Calculated properties

formula, symmetry, system, theory, remark, result
chalcopyrite ZnSiAs2, I-42d, electrons, PBEsol on HSE06 bands + SOC, The power factor isn't converged with the carriers' mesh of wavevectors, "carrier drift mobility (300 K) 510 cm²/(V s); weighted carrier mobility at 300 K 210 cm²/(V s); carrier diffusion coefficient at 300 K 13 cm²/s; momentum relaxation time at 300 K 100 fs; percentage of resistivity due to acoustic-phonon scattering, rounded to the nearest 5 percent 15; conductivity effective mass at 300 K 0.35 mₑ"
CaF2, Fm-3m, holes, PBEsol on HSE06 bands, "The power factor isn't converged with the carriers' mesh of wavevectors; At their thermal speed the carriers would travel less than 0.5 nm between collisions, so transport in bands, which the calculation assumes, doesn't hold", "carrier drift mobility (300 K) 3.3 cm²/(V s); weighted carrier mobility at 300 K 65 cm²/(V s); carrier diffusion coefficient at 300 K 0.085 cm²/s; momentum relaxation time at 300 K 4.0 fs; percentage of resistivity due to acoustic-phonon scattering, rounded to the nearest 5 percent 10; conductivity effective mass at 300 K 2.1 mₑ"
2H-SiC, P6_3mc, conduction electrons, PBEsol on HSE06 bands, -, "carrier drift mobility (300 K) 1700 cm²/(V s); weighted carrier mobility at 300 K 710 cm²/(V s); carrier diffusion coefficient at 300 K 44 cm²/s; momentum relaxation time at 300 K 340 fs; percentage of resistivity due to acoustic-phonon scattering, rounded to the nearest 5 percent 20; conductivity effective mass at 300 K 0.35 mₑ"
chalcopyrite AgAlS2, I-42d, electrons, PBEsol on HSE06 bands, -, a-axis drift mobility (300 K) 320 cm²/(V s); drift mobility along the c axis at 300 K 340 cm²/(V s)
wakefieldite (VYO4), -, conduction electrons, PBEsol on HSE06 bands, -, a-axis drift mobility (300 K) 19 cm²/(V s); drift mobility along the c axis at 300 K 27 cm²/(V s)
sinoite (Si2ON2), -, p-type transport, PBEsol on HSE06 bands, -, "carrier drift mobility (300 K) 11 cm²/(V s); weighted carrier mobility at 300 K 47 cm²/(V s); carrier diffusion coefficient at 300 K 0.28 cm²/s; momentum relaxation time at 300 K 16 fs; percentage of resistivity due to acoustic-phonon scattering, rounded to the nearest 5 percent 35; conductivity effective mass at 300 K 2.7 mₑ"
GaAl3P4, P-43m, electrons, PBEsol on HSE06 bands, -, "carrier drift mobility (300 K) 310 cm²/(V s); weighted carrier mobility at 300 K 350 cm²/(V s); carrier diffusion coefficient at 300 K 8.0 cm²/s; momentum relaxation time at 300 K 81 fs; percentage of resistivity due to acoustic-phonon scattering, rounded to the nearest 5 percent 25; conductivity effective mass at 300 K 0.46 mₑ"
MgB4, Pnma, electrons, PBEsol on HSE06 bands, The mobility isn't shown to be converged with the carriers' mesh of wavevectors; The power factor isn't converged with the carriers' mesh of wavevectors, carrier drift mobility (300 K) 93 cm²/(V s); weighted carrier mobility at 300 K 220 cm²/(V s); carrier diffusion coefficient at 300 K 2.4 cm²/s; momentum relaxation time at 300 K 27 fs; conductivity effective mass at 300 K 0.52 mₑ; total DOS mass md* at T = 300 K 1.8 mₑ
cinnabar-type HgO, -, p-type transport, PBEsol on HSE06 bands + SOC, -, "carrier drift mobility (300 K) 7.3 cm²/(V s); weighted carrier mobility at 300 K 53 cm²/(V s); carrier diffusion coefficient at 300 K 0.19 cm²/s; momentum relaxation time at 300 K 7.1 fs; percentage of resistivity due to acoustic-phonon scattering, rounded to the nearest 5 percent 0.00; conductivity effective mass at 300 K 1.7 mₑ"
HfZr3O8, I-42m, holes, PBEsol on HSE06 bands + SOC, "At their thermal speed the carriers would travel less than 0.5 nm between collisions, so transport in bands, which the calculation assumes, doesn't hold", "carrier drift mobility (300 K) 4.3 cm²/(V s); weighted carrier mobility at 300 K 78 cm²/(V s); carrier diffusion coefficient at 300 K 0.11 cm²/s; momentum relaxation time at 300 K 4.9 fs; percentage of resistivity due to acoustic-phonon scattering, rounded to the nearest 5 percent 5; conductivity effective mass at 300 K 2.0 mₑ"
GaAl7N8, Cm, holes, PBEsol on HSE06 bands + SOC, -, "carrier drift mobility (300 K) 72 cm²/(V s); weighted carrier mobility at 300 K 150 cm²/(V s); carrier diffusion coefficient at 300 K 1.9 cm²/s; momentum relaxation time at 300 K 42 fs; percentage of resistivity due to acoustic-phonon scattering, rounded to the nearest 5 percent 40; conductivity effective mass at 300 K 1.0 mₑ"
orthorhombic Al4CO4, Cmc2_1, conduction electrons, PBEsol on HSE06 bands, -, "carrier drift mobility (300 K) 230 cm²/(V s); weighted carrier mobility at 300 K 57 cm²/(V s); carrier diffusion coefficient at 300 K 5.9 cm²/s; momentum relaxation time at 300 K 53 fs; percentage of resistivity due to acoustic-phonon scattering, rounded to the nearest 5 percent 10; conductivity effective mass at 300 K 0.40 mₑ"
diamond (C), -, conduction electrons, PBEsol on HSE06 bands, The power factor isn't converged with the carriers' mesh of wavevectors, "carrier drift mobility (300 K) 2700 cm²/(V s); weighted carrier mobility at 300 K 5500 cm²/(V s); carrier diffusion coefficient at 300 K 70 cm²/s; momentum relaxation time at 300 K 580 fs; percentage of resistivity due to acoustic-phonon scattering, rounded to the nearest 5 percent 70; conductivity effective mass at 300 K 0.38 mₑ"
chalcopyrite GaAgS2, -, conduction electrons, PBEsol on HSE06 bands, -, a-axis drift mobility (300 K) 490 cm²/(V s); drift mobility along the c axis at 300 K 510 cm²/(V s)
MgAl2O4 spinel, Fd-3m, electrons, PBEsol on HSE06 bands, -, "carrier drift mobility (300 K) 330 cm²/(V s); weighted carrier mobility at 300 K 80 cm²/(V s); carrier diffusion coefficient at 300 K 8.5 cm²/s; momentum relaxation time at 300 K 74 fs; percentage of resistivity due to acoustic-phonon scattering, rounded to the nearest 5 percent 5; conductivity effective mass at 300 K 0.40 mₑ"
1T-ZrSe2, P-3m1, conduction electrons, PBEsol on HSE06 bands, The power factor isn't converged with the carriers' mesh of wavevectors, a-axis drift mobility (300 K) 62 cm²/(V s); drift mobility along the c axis at 300 K 23 cm²/(V s)
hafnon (HfSiO4), -, p-type transport, PBEsol on HSE06 bands, "Along at least one direction, the mobility isn't converged; The power factor isn't converged with the carriers' mesh of wavevectors", carrier drift mobility (300 K) 7.1 cm²/(V s); weighted carrier mobility at 300 K 47 cm²/(V s); carrier diffusion coefficient at 300 K 0.18 cm²/s; momentum relaxation time at 300 K 9.5 fs; conductivity effective mass at 300 K 2.3 mₑ; total DOS mass md* at T = 300 K 3.5 mₑ
sphalerite ZnTe, -, conduction electrons, PBEsol on HSE06 bands + SOC, -, "carrier drift mobility (300 K) 1300 cm²/(V s); weighted carrier mobility at 300 K 54 cm²/(V s); carrier diffusion coefficient at 300 K 34 cm²/s; momentum relaxation time at 300 K 95 fs; percentage of resistivity due to acoustic-phonon scattering, rounded to the nearest 5 percent 5; conductivity effective mass at 300 K 0.13 mₑ"
β-GaS, -, conduction electrons, PBEsol on HSE06 bands, -, "carrier drift mobility (300 K) 42 cm²/(V s); weighted carrier mobility at 300 K 170 cm²/(V s); carrier diffusion coefficient at 300 K 1.1 cm²/s; momentum relaxation time at 300 K 14 fs; percentage of resistivity due to acoustic-phonon scattering, rounded to the nearest 5 percent 10; conductivity effective mass at 300 K 0.59 mₑ"
luzonite-type In0.25Ga0.75P, -, p-type transport, PBEsol on HSE06 bands + SOC, -, "carrier drift mobility (300 K) 210 cm²/(V s); weighted carrier mobility at 300 K 190 cm²/(V s); carrier diffusion coefficient at 300 K 5.4 cm²/s; momentum relaxation time at 300 K 66 fs; percentage of resistivity due to acoustic-phonon scattering, rounded to the nearest 5 percent 25; conductivity effective mass at 300 K 0.55 mₑ"
2H-MoTe2, -, p-type transport, PBEsol on HSE06 bands + SOC, -, a-axis drift mobility (300 K) 140 cm²/(V s); drift mobility along the c axis at 300 K 40 cm²/(V s)
zinc-blende GaAs, F-43m, holes, PBEsol on HSE06 bands + SOC, -, "carrier drift mobility (300 K) 470 cm²/(V s); weighted carrier mobility at 300 K 230 cm²/(V s); carrier diffusion coefficient at 300 K 12 cm²/s; momentum relaxation time at 300 K 110 fs; percentage of resistivity due to acoustic-phonon scattering, rounded to the nearest 5 percent 25; conductivity effective mass at 300 K 0.39 mₑ"
NaCl-type MgSe, -, conduction electrons, PBEsol on HSE06 bands, -, "carrier drift mobility (300 K) 170 cm²/(V s); weighted carrier mobility at 300 K 80 cm²/(V s); carrier diffusion coefficient at 300 K 4.4 cm²/s; momentum relaxation time at 300 K 28 fs; percentage of resistivity due to acoustic-phonon scattering, rounded to the nearest 5 percent 0.00; conductivity effective mass at 300 K 0.30 mₑ"
diamond cubic Si, Fd-3m, p-type transport, PBEsol on HSE06 bands + SOC, -, "carrier drift mobility (300 K) 600 cm²/(V s); weighted carrier mobility at 300 K 480 cm²/(V s); carrier diffusion coefficient at 300 K 16 cm²/s; momentum relaxation time at 300 K 130 fs; percentage of resistivity due to acoustic-phonon scattering, rounded to the nearest 5 percent 50; conductivity effective mass at 300 K 0.38 mₑ"